Computed values

According to HSE, the Mg2Pt (101) surface [I4/mcm] (10.5 Å film) (remark: doubtful) has a density of electronic states g(E) within roughly 0.2 eV on either side of the Fermi level of 0.328 states/eV per atom. According to GGA-PBEsol, the (010) surface of Sb4Se3Te3 [Immm] (6.0 Å film) (remark: doubtful) has a density of electronic states g(E) within roughly 0.2 eV on either side of the Fermi level of 0.769 states/eV per atom. At the HSE06+D3(BJ) level, a two-dimensional structure of Nb5Se2 [I4/mmm] (2 layers) shows a density of electronic states g(E) within roughly 0.2 eV on either side of the Fermi level of 0.558 states/eV per atom. According to GGA-PBEsol, the Ta2Co3Au2 (0001) surface [R-3m] (13.3 Å film) has a density of electronic states g(E) within roughly 0.2 eV on either side of the Fermi level of 0.828 states/eV per atom, a near-EF spin polarization of -10.30 % and a max. atomic spin moment ms of 0.916 μ_B. At the HSE level, the TaNbMo2 (110) surface [P4/mmm] (4.5 Å film) shows a density of electronic states g(E) within roughly 0.2 eV on either side of the Fermi level of 0.942 states/eV per atom. According to r²SCAN+D3(BJ)-ATM, YCuSi [P63/mmc] has a density of electronic states g(E) within roughly 0.2 eV on either side of the Fermi level of 0.412 states/eV per atom. According to GGA-PBEsol, a (110)-cut slab of YbIr (about 12 Å thick) (remark: doubtful) has a density of electronic states g(E) within roughly 0.2 eV on either side of the Fermi level of 0.623 states/eV per atom. At the GGA-PBEsol level, the TaW2Mo (010) surface [Imm2] (4.5 Å film) shows a density of electronic states g(E) within roughly 0.2 eV on either side of the Fermi level of 1.219 states/eV per atom. At the AM05 level, a (101)-cut slab of Fe4CoSi (about 11 Å thick (on the ordered crystal's own axes)) shows a density of electronic states g(E) within roughly 0.2 eV on either side of the Fermi level of 0.736 states/eV per atom, a near-EF spin polarization of -25.06 % and a max. atomic spin moment ms of 3.078 μ_B. At the HSE level, the VCuAl (100) surface [P4/nmm] (7.6 Å film) shows a density of electronic states g(E) within roughly 0.2 eV on either side of the Fermi level of 0.282 states/eV per atom. At the GGA-PBEsol level, the LaZn4 (110) surface [Cmcm] (21.3 Å film) (remark: doubtful) shows a density of electronic states g(E) within roughly 0.2 eV on either side of the Fermi level of 0.637 states/eV per atom. At the r²SCAN level, a (10-10) film of Mg3Ir2PdIn3 (about 13 Å thick (on the ordered crystal's own axes), with Al for the outermost In) shows a density of electronic states g(E) within roughly 0.2 eV on either side of the Fermi level of 0.389 states/eV per atom.